DFT results

r2SCAN predicts that hexagonal CaMn3Cu2 in P6/mmm, no. 191 has a magnetic moment of 0.58 μ_B/atom.